HfTiVMoO₈ (P2, #3); MACE-MPA-0 (machine-learned potential) (remark: doubtful: the cell and its end members may not have kept one structure); energy of mixing from HfTiV2O8 and HfTiMo2O8 in the P2 structure -10.46 meV/atom